Computed values

[transition-state theory on rev-vdW-DF2//r2SCAN+rVV10] hydroxylated α-Al2O3 substrate, (0001) face, bridging OH site density 15.3 nm⁻², reaction O-H* + BCl3 → O-BCl2* + HCl (first ligand exchange), lateral cell area of 1.37 nm² (remark: r2SCAN+rVV10 missed its lab check on barriers; the products lie above the transition state): log10 of the rate constant of crossing the barrier in s⁻¹ (from the adsorbed state, 100 °C) = 10.3, log10 of the rate constant of crossing the barrier in s⁻¹ (from the adsorbed state, 200 °C) = 10.9, log10 of the rate constant of crossing the barrier in s⁻¹ (from the adsorbed state, 300 °C) = 11.2, log10 of the rate constant of crossing the barrier in s⁻¹ (from the adsorbed state, 400 °C) = 11.4
[ωB97X-D3(BJ)] the gas-phase silylation MoO2Cl2 + SiHCl3 → MoO2(SiCl3)Cl + HCl: H-Cl distance (new bond in the second product) = 1.28 Å, H-Cl Mayer bond order (new bond in the second product) = 0.99
[DD-RSH-CAM] diamond-cubic Ge in Fd-3m, interstitial Fe: distance from the Fe atom to its nearest neighbour, Ge (charge +2) = 2.56 Å, distance from the Fe atom to its nearest neighbour, Ge (charge +1) = 2.52 Å
[HSE06 + transition-state theory with r2SCAN prefactors] oxygen vacancy in low-density amorphous InGaZnO4 (4.75 g/cm³), independent structural model 6 with 168 atoms (remark: a learned potential made the glass; not checked against measurements): log10 of the defect's diffusivity in cm²/s (at 100 °C, Fermi level at the conduction band minimum, with trapping at charge 0) = -28.7, log10 of the defect's diffusivity in cm²/s (at 200 °C, Fermi level at the conduction band minimum, with trapping at charge 0) = -22.7, log10 of the defect's diffusivity in cm²/s (at 300 °C, Fermi level at the conduction band minimum, with trapping at charge 0) = -18.7, log10 of the defect's diffusivity in cm²/s (at 400 °C, Fermi level at the conduction band minimum, with trapping at charge 0) = -15.9